Calculated properties

N hopping along Si³⁺-S(for O)-Si³⁺ at a rough Si(001)/SiO2 interface (across 21: Si-O-Si 146°) at +5.0% strain
functional: PET-MAD (a learned potential)
formation energy referenced to the atom in crystalline Si: 0.448 eV
migration energy: 0.141 eV

a (21-30) grain boundary in Ru with O in hole 1 and O in hole 2
functional: LDA (SIESTA, on a learned potential's structure, single-ζ)
specific resistance: 0.6888 fΩ m²